Relaxed structures from a DFT study of Te on P's site at the In core of the 30° Shockley partial in InP (F-43m)

They can include metastable forms and reference structures, such as a clean host or a free molecule. Learned potentials proposed many of the starting structures, and made any amorphous part.

The defect in the dipole's cell (In288P287Te, charge +1), relaxed in r2SCAN:
576
Lattice="22.3452 -20.4671 0.9988 21.172 20.4671 -0.9253 0 0 16.707" pbc="T T T"
P 13.016 9.772 -0.388
In 27.55 7.223 -0.251
P 27.513 9.777 -0.253
In 15.444 10.621 -0.267
In 29.91 10.637 -0.334
P 17.895 6.387 -0.224
P 25.144 6.375 -0.19
In 20.314 7.227 -0.188
P 20.286 9.782 -0.203
In 22.7 10.629 -0.199
P 15.474 13.184 -0.237
P 22.702 13.185 -0.159
In 17.901 14.036 -0.161
In 25.108 14.037 -0.196
In 25.215 3.821 -0.127
P 25.135 16.592 -0.112
In 15.856 0.44 0.035
In 22.935 0.417 0.032
P 17.996 16.593 -0.039
In 20.415 17.473 -0.042
P 13.521 -0.482 0.14
In 13.546 -3.037 0.294
In 27.962 -2.975 0.256
P 30.529 -7.229 0.399
P 32.997 -3.719 0.408
In 11.176 -6.57 0.486
In 32.936 -6.307 0.501
P 11.226 -4.055 0.495
In 33.535 0.62 0.481
P 8.738 -7.287 0.624
In 6.351 -3.006 0.741
In 35.476 -2.917 0.849
P 6.398 -0.443 0.875
In 4.067 0.471 0.995
P 42.979 -0.437 1.113
In 40.587 0.428 1.195
P 4.411 3.005 1.246
P 35.786 -0.427 1.266
In 6.862 3.832 1.306
P 6.924 6.39 1.422
In 35.913 3.902 1.491
P 35.979 6.448 1.549
P 9.978 -0.64 1.632
In 9.361 7.201 1.62
P 11.893 2.919 1.72
P 33.579 2.995 1.698
In 31.151 7.287 1.721
P 31.132 9.831 1.741
In 11.795 10.668 1.668
In 14.304 3.82 1.847
P 14.248 6.376 1.77
P 28.761 6.399 1.835
P 16.659 9.783 1.832
In 26.312 10.629 1.841
In 28.818 3.843 1.879
P 21.523 6.377 1.906
In 16.672 7.224 1.856
In 23.934 7.225 1.896
P 23.904 9.781 1.885
In 19.08 10.627 1.887
P 19.1 13.185 1.928
P 26.307 13.184 1.877
In 21.515 14.042 1.94
P 19.18 2.976 1.955
P 26.425 2.973 1.965
In 21.592 3.823 1.97
P 21.584 16.599 2.039
In 23.992 17.47 2.006
P 24.173 -0.438 2.118
P 31.55 -0.33 2.093
In 12.245 0.407 2.144
In 19.339 0.427 2.134
In 26.571 0.42 2.09
P 16.941 -0.429 2.185
P 19.54 -17.478 2.296
In 21.947 -16.615 2.25
P 22.01 -14.057 2.336
In 24.425 -13.207 2.342
In 21.991 -6.39 2.341
P 21.92 -3.836 2.265
P 29.25 -3.817 2.35
In 17.095 -2.982 2.298
In 24.328 -2.988 2.275
In 17.208 -13.185 2.392
P 17.204 -10.633 2.426
P 24.448 -10.647 2.373
In 19.611 -9.789 2.376
In 26.867 -9.801 2.419
P 19.582 -7.235 2.359
P 26.861 -7.24 2.387
In 14.75 -6.406 2.448
P 14.704 -3.85 2.408
In 31.651 -2.85 2.407
In 29.279 -6.377 2.463
In 9.965 -3.105 2.478
P 31.728 -10.688 2.565
In 12.375 -9.819 2.568
P 12.356 -7.27 2.611
P 34.165 -7.22 2.602
In 7.535 -6.437 2.719
In 36.602 -6.405 2.837
P 7.563 -3.886 2.777
In 7.831 0.429 2.803
P 36.665 -3.845 2.935
In 39.106 -2.987 3.029
P 2.989 -0.438 3.105
In 0.605 0.439 3.168
P 39.347 -0.437 3.259
In 36.96 0.464 3.332
P 8.139 2.93 3.377
P 37.111 3.016 3.559
In 10.596 3.722 3.747
In 32.377 3.906 3.728
P 10.587 6.308 3.729
In 34.769 7.259 3.651
P 32.356 6.454 3.794
In 13.003 7.21 3.837
P 13.009 9.786 3.774
In 29.925 10.661 3.836
In 27.547 7.248 3.918
P 27.522 9.801 3.922
In 15.435 10.634 3.908
P 15.461 13.199 3.936
P 15.527 2.965 3.971
P 30.012 2.994 3.975
In 17.952 3.815 4.029
In 25.207 3.83 4.037
P 17.89 6.372 3.955
P 25.147 6.384 3.982
In 20.309 7.22 3.99
P 20.291 9.777 3.974
In 22.705 10.632 3.978
P 22.721 13.19 4.016
In 17.887 14.043 4.012
In 25.13 14.051 3.981
In 30.153 0.435 4.054
P 22.808 2.973 4.066
P 17.952 16.602 4.111
P 25.203 16.612 4.063
In 20.377 17.465 4.128
P 20.571 -0.439 4.207
P 27.764 -0.436 4.205
In 15.656 0.421 4.236
In 22.961 0.422 4.189
P 23.138 -17.471 4.338
In 25.558 -16.61 4.342
In 20.704 -2.99 4.344
In 18.345 -16.61 4.395
P 25.631 -14.053 4.435
In 20.804 -13.201 4.429
P 23.207 -7.239 4.436
In 18.372 -6.398 4.449
P 18.307 -3.844 4.379
P 25.564 -3.839 4.377
In 27.981 -2.981 4.402
P 13.219 -0.438 4.369
P 18.395 -14.052 4.472
In 28.055 -13.211 4.502
P 20.815 -10.643 4.463
P 28.09 -10.647 4.518
In 15.997 -9.803 4.524
In 23.229 -9.797 4.457
P 15.971 -7.252 4.519
In 25.624 -6.395 4.461
P 32.976 -3.748 4.524
In 13.474 -2.989 4.476
P 13.598 -10.665 4.621
In 30.515 -9.801 4.631
P 30.527 -7.226 4.568
In 11.114 -6.36 4.672
In 32.947 -6.331 4.661
P 11.058 -3.769 4.689
P 8.733 -7.255 4.799
In 6.444 -2.999 4.908
In 35.42 -2.993 5.012
P 6.749 -0.44 4.998
In 4.306 0.429 5.138
P 42.897 -0.444 5.294
P 35.716 -0.443 5.407
In 40.514 0.436 5.363
P 4.452 2.984 5.412
In 6.889 3.816 5.463
P 6.936 6.379 5.585
In 35.982 3.914 5.674
P 35.97 6.454 5.74
In 33.539 0.676 5.81
In 9.367 7.201 5.787
In 11.797 10.667 5.84
P 11.844 2.884 5.926
P 33.558 3.154 5.873
P 14.235 6.353 5.943
In 31.143 7.283 5.884
P 31.13 9.829 5.909
In 14.276 3.789 6.033
In 28.785 3.864 6.032
P 28.749 6.412 6.004
In 16.661 7.213 6.03
P 16.655 9.776 6
In 26.31 10.623 6.02
P 19.187 2.974 6.129
P 26.403 2.977 6.134
In 21.597 3.822 6.147
P 21.526 6.375 6.083
In 23.935 7.223 6.071
P 23.904 9.777 6.063
In 19.078 10.624 6.057
P 19.102 13.183 6.09
P 26.302 13.176 6.061
In 21.518 14.042 6.108
P 31.361 -0.431 6.223
P 21.59 16.6 6.189
In 23.998 17.478 6.156
P 16.961 -0.44 6.281
P 24.136 -0.443 6.298
In 19.352 0.424 6.267
In 26.521 0.426 6.256
In 21.934 -16.61 6.431
P 21.907 -3.842 6.445
In 24.311 -2.992 6.437
P 19.524 -17.474 6.477
P 22.003 -14.054 6.513
In 24.417 -13.199 6.52
P 24.444 -10.641 6.549
P 19.576 -7.239 6.543
In 21.986 -6.396 6.52
P 14.705 -3.86 6.535
P 29.239 -3.819 6.527
In 17.095 -2.992 6.456
In 17.206 -13.185 6.573
P 17.199 -10.634 6.611
In 19.608 -9.793 6.556
In 26.866 -9.801 6.597
P 26.857 -7.239 6.562
In 14.755 -6.415 6.605
In 29.276 -6.385 6.63
In 31.676 -2.972 6.551
In 12.105 0.399 6.565
P 31.731 -10.688 6.735
In 12.372 -9.826 6.699
P 12.357 -7.279 6.698
P 34.163 -7.221 6.78
In 7.529 -6.45 6.908
In 9.931 -3.104 6.919
In 36.595 -6.394 7.015
P 7.533 -3.905 7
P 36.639 -3.826 7.124
In 39.093 -2.994 7.199
P 3.016 -0.427 7.19
In 7.69 0.446 7.23
In 0.623 0.439 7.277
P 39.284 -0.437 7.432
In 36.9 0.466 7.565
P 8.096 2.965 7.58
P 9.938 -0.631 7.745
P 37.098 3.014 7.762
In 34.759 7.293 7.844
In 10.565 3.74 7.943
P 10.578 6.319 7.907
P 13.018 9.773 7.936
In 32.333 3.933 7.996
P 32.347 6.474 7.966
In 13.003 7.2 8.008
In 29.91 10.638 8.009
P 15.556 2.973 8.144
P 29.967 3.036 8.132
P 17.897 6.385 8.129
In 27.542 7.227 8.107
P 20.288 9.78 8.149
P 27.512 9.78 8.102
In 15.441 10.63 8.077
P 15.47 13.198 8.1
In 30.088 0.504 8.239
P 22.803 2.968 8.248
In 17.969 3.833 8.201
In 25.205 3.824 8.224
P 25.139 6.377 8.163
In 20.316 7.225 8.166
In 22.702 10.626 8.156
P 22.705 13.182 8.192
In 17.902 14.039 8.178
In 25.111 14.035 8.158
P 25.138 16.589 8.239
P 27.73 -0.436 8.347
P 17.99 16.599 8.255
In 20.412 17.474 8.288
P 20.52 -0.435 8.391
In 15.859 0.439 8.39
In 22.919 0.415 8.37
P 23.147 -17.473 8.501
In 25.569 -16.614 8.499
P 25.528 -3.849 8.542
In 20.692 -2.986 8.523
P 13.524 -0.482 8.495
In 18.337 -16.612 8.578
P 25.633 -14.057 8.6
In 20.798 -13.205 8.609
P 20.813 -10.649 8.64
In 23.225 -9.803 8.636
P 23.204 -7.246 8.613
In 18.358 -6.391 8.628
In 25.618 -6.405 8.636
P 18.287 -3.835 8.56
In 13.548 -3.038 8.648
In 27.924 -2.983 8.554
P 18.389 -14.056 8.652
In 28.061 -13.227 8.668
P 28.089 -10.66 8.692
In 15.983 -9.793 8.705
P 15.951 -7.238 8.701
P 30.522 -7.24 8.739
P 32.989 -3.756 8.692
P 13.571 -10.622 8.8
In 30.516 -9.819 8.805
In 11.177 -6.572 8.839
In 32.935 -6.344 8.836
P 11.228 -4.056 8.85
P 8.738 -7.287 8.974
In 6.354 -3.006 9.093
In 35.431 -2.893 9.205
P 6.404 -0.444 9.226
In 4.074 0.47 9.344
P 42.953 -0.434 9.442
In 40.556 0.43 9.501
P 35.594 -0.366 9.61
P 4.414 3.004 9.599
In 6.865 3.829 9.659
P 6.923 6.386 9.775
In 35.912 3.902 9.87
P 35.965 6.446 9.912
P 9.98 -0.641 9.987
In 9.362 7.194 9.972
In 11.809 10.627 10.006
P 11.894 2.919 10.072
P 33.516 3.112 10.054
P 14.247 6.378 10.119
In 31.137 7.299 10.066
P 31.127 9.84 10.088
In 14.304 3.821 10.199
P 28.756 6.394 10.189
In 16.672 7.223 10.205
P 16.659 9.783 10.174
P 23.905 9.779 10.242
In 19.08 10.629 10.236
In 26.313 10.627 10.199
P 26.307 13.183 10.233
P 31.238 -0.363 10.324
P 19.183 2.975 10.311
P 26.412 2.974 10.317
In 21.595 3.821 10.33
In 28.806 3.839 10.269
P 21.525 6.376 10.263
In 23.936 7.223 10.255
P 19.1 13.188 10.269
In 21.516 14.044 10.288
In 26.517 0.423 10.423
P 21.579 16.602 10.376
In 23.989 17.469 10.352
In 31.443 -2.861 10.467
P 16.945 -0.429 10.541
P 24.134 -0.447 10.462
In 12.248 0.407 10.498
In 19.345 0.426 10.492
P 19.532 -17.481 10.645
In 21.942 -16.618 10.6
P 21.913 -3.842 10.618
In 24.32 -2.994 10.627
P 22.003 -14.062 10.688
In 24.419 -13.215 10.694
P 24.438 -10.656 10.726
In 19.606 -9.795 10.73
P 26.843 -7.257 10.74
P 19.576 -7.241 10.712
In 21.985 -6.396 10.694
P 29.133 -3.86 10.687
In 17.098 -2.982 10.653
In 17.199 -13.189 10.751
P 17.198 -10.637 10.78
In 26.856 -9.818 10.769
In 14.75 -6.405 10.803
In 29.264 -6.422 10.798
P 14.706 -3.849 10.763
In 9.965 -3.105 10.832
In 33.516 0.664 10.812
P 31.729 -10.695 10.917
In 12.374 -9.819 10.925
P 34.189 -7.257 10.93
P 12.356 -7.27 10.965
In 7.535 -6.438 11.071
P 7.562 -3.887 11.131
In 36.62 -6.409 11.188
P 36.711 -3.839 11.247
In 7.832 0.426 11.159
In 39.163 -3.002 11.349
P 2.986 -0.439 11.447
In 0.602 0.437 11.497
P 39.372 -0.451 11.579
In 36.992 0.418 11.665
P 8.138 2.927 11.733
P 37.102 2.985 11.912
In 34.771 7.266 12.026
In 10.595 3.719 12.101
P 10.586 6.304 12.084
P 13.01 9.777 12.132
In 32.376 3.994 12.164
P 32.338 6.52 12.151
In 13.004 7.2 12.191
In 29.923 10.663 12.19
P 15.527 2.968 12.325
P 30.029 2.968 12.328
P 17.889 6.374 12.307
P 25.151 6.379 12.341
In 20.308 7.222 12.345
In 27.555 7.237 12.286
P 20.288 9.781 12.327
P 27.524 9.792 12.279
In 15.439 10.618 12.255
In 22.703 10.634 12.333
P 15.476 13.184 12.276
In 25.127 14.053 12.335
P 22.815 2.971 12.427
In 17.953 3.816 12.383
In 25.217 3.823 12.409
P 22.717 13.194 12.369
In 17.903 14.039 12.362
P 25.195 16.614 12.416
P 27.665 -0.449 12.546
In 30.04 0.386 12.458
P 17.969 16.596 12.458
In 20.39 17.465 12.476
P 20.578 -0.438 12.568
In 15.66 0.423 12.591
In 22.969 0.421 12.558
P 23.135 -17.474 12.685
In 18.326 -16.616 12.742
In 25.555 -16.616 12.693
P 25.544 -3.853 12.734
P 18.311 -3.843 12.735
In 20.71 -2.99 12.702
P 13.221 -0.437 12.724
P 18.39 -14.057 12.825
P 25.625 -14.06 12.787
In 20.798 -13.206 12.783
P 20.81 -10.648 12.816
In 23.223 -9.803 12.812
P 23.2 -7.246 12.79
In 18.374 -6.396 12.804
In 25.616 -6.407 12.819
Te 33.017 -3.708 12.84
In 13.475 -2.988 12.83
In 27.949 -2.977 12.782
In 28.049 -13.226 12.855
P 28.074 -10.664 12.872
In 15.999 -9.8 12.882
P 30.49 -7.262 12.927
P 15.972 -7.249 12.873
P 13.601 -10.658 12.978
In 30.499 -9.842 12.987
In 32.951 -6.591 13.031
In 11.114 -6.359 13.026
P 11.058 -3.768 13.043
P 8.732 -7.254 13.152
In 6.439 -3.001 13.262
In 35.787 -2.876 13.416
P 6.741 -0.441 13.351
In 4.296 0.427 13.489
P 42.917 -0.444 13.629
In 40.542 0.442 13.69
In 33.553 0.648 13.668
P 35.885 -0.39 13.835
P 4.448 2.981 13.765
In 6.886 3.812 13.818
P 6.932 6.375 13.94
In 35.952 3.878 14.039
P 35.978 6.432 14.097
In 9.364 7.193 14.143
P 33.546 3.139 14.234
In 11.804 10.63 14.216
P 11.842 2.884 14.28
P 14.232 6.355 14.302
In 31.134 7.303 14.259
P 31.127 9.844 14.268
In 14.274 3.789 14.388
In 28.836 3.822 14.419
P 21.526 6.377 14.437
P 28.759 6.384 14.364
In 16.66 7.212 14.383
In 23.938 7.222 14.427
P 16.653 9.774 14.355
P 23.903 9.777 14.417
In 19.075 10.625 14.412
In 26.31 10.623 14.374
P 26.299 13.176 14.415
P 31.351 -0.362 14.542
P 19.189 2.976 14.484
P 26.43 2.974 14.5
In 21.599 3.822 14.504
P 19.099 13.186 14.451
In 21.516 14.046 14.464
In 23.992 17.48 14.514
P 16.966 -0.438 14.637
In 19.358 0.426 14.627
P 21.582 16.604 14.551
P 24.153 -0.442 14.67
In 26.543 0.425 14.66
P 19.521 -17.471 14.82
In 21.931 -16.612 14.778
P 21.916 -3.84 14.804
In 17.098 -2.989 14.81
In 24.323 -2.992 14.809
P 22.003 -14.055 14.864
In 17.204 -13.19 14.929
In 24.416 -13.2 14.873
P 24.442 -10.643 14.903
In 19.609 -9.793 14.911
P 19.578 -7.238 14.897
P 26.857 -7.241 14.918
In 21.988 -6.394 14.876
P 14.707 -3.858 14.889
P 29.217 -3.826 14.895
In 12.103 0.399 14.918
P 17.202 -10.636 14.966
In 26.863 -9.803 14.955
In 14.756 -6.412 14.96
In 29.277 -6.39 15.011
P 31.728 -10.696 15.094
In 12.374 -9.822 15.057
P 12.359 -7.275 15.052
In 31.57 -2.826 15.121
P 34.181 -7.255 15.179
In 7.528 -6.453 15.264
In 9.928 -3.104 15.271
In 36.627 -6.437 15.364
P 7.529 -3.906 15.354
P 36.737 -3.884 15.528
P 3.01 -0.425 15.545
In 39.172 -3.004 15.585
In 0.615 0.44 15.634
In 7.684 0.444 15.584
P 39.429 -0.458 15.791
P 8.092 2.964 15.935
In 37.065 0.42 15.961
P 9.933 -0.631 16.096
P 37.121 2.99 16.112
In 34.767 7.295 16.191
In 10.562 3.738 16.298
P 10.577 6.317 16.264
P 32.355 6.489 16.323
In 32.41 3.948 16.389
In 13.001 7.199 16.372
P 15.555 2.973 16.498
P 30.038 3.002 16.514
P 22.81 2.969 16.603
In 17.966 3.835 16.554
P 27.804 -0.428 16.731
In 30.214 0.448 16.722
P 20.532 -0.431 16.751
P 23.142 -17.472 16.853
In 18.337 -16.613 16.932
In 25.565 -16.614 16.852
P 18.291 -3.832 16.913
P 25.556 -3.841 16.911
In 20.695 -2.982 16.879
P 18.4 -14.056 17.004
P 25.634 -14.056 16.954
In 20.805 -13.203 16.962
In 28.061 -13.223 17.023
P 28.092 -10.656 17.047
P 20.818 -10.645 16.994
In 23.229 -9.798 16.992
P 23.211 -7.241 16.967
In 18.362 -6.388 16.982
In 25.626 -6.396 16.996
In 15.988 -9.789 17.058
P 15.955 -7.234 17.054
P 13.578 -10.619 17.153
In 30.518 -9.809 17.163
